Calculated properties

## pyrochlore KOs$_{2}$O$_{6}$
revPBE results
site-resolved spin magnetic moment of Os: 0.00 μB